[DFT-r2SCAN] CaNi3Sn2 (P63/mmc): density of electronic states at εF = 0.49 per eV per atom
[DFT-r2SCAN] TaWCr2 (Fm-3m): density of electronic states at εF = 0.57 per eV per atom